Computed values

Calculations on Hf-site Ta complexed with Hf-site La (Ta_Hf–La_Hf) in hafnium dioxide in Pca21, orthorhombic (in its lowest form at each charge) with HSE06 (remark: its two charges lie on unlike sites or axes; not checked against measurements) yield an acceptor ionization energy (0/-1) of 4.80 eV, a pressure coefficient of the (0/-1) transition level relative to the valence band maximum of 12 meV/GPa and a pressure derivative of the (0/-1) level depth below the conduction-band minimum of -3 meV/GPa.
With r²SCAN with HSE06 band edges, we obtain for Al-site Co (Co_Al) in luzonite Ga0.75Al0.25As (an ordered alloy) (remark: not converged with the cell's size; less sure for a partly filled d or f shell; this method missed its lab check) an acceptor ionization energy (0/-1) of 0.15 eV and a charge-state transition level (0/-1) under the CBM of 1.52 eV.
Calculations on Al-site vanadium in ordered AlSb0.5As0.5 in P-4m2, tetragonal (an ordered alloy) with HSE06 (remark: spin-orbit coupling matters here, and is left out; less sure for a partly filled d or f shell; this method missed its lab check) yield an acceptor ionization energy (0/-1) of 0.98 eV and a charge-state transition level (0/-1) under the CBM of 0.36 eV.
With G₀W₀@r²SCAN + r²SCAN relaxation energies, we obtain for O-site As (As_O) in trigonal yttrium oxide fluoride (remark: an unsure finite-size correction; the carriers may be the host's own; a charge may not be stable; the host's gap may be too narrow; not converged with the cell's size; not checked against measurements) a charge-state transition level (+7/+5) referenced to the VBM of 1.15 eV.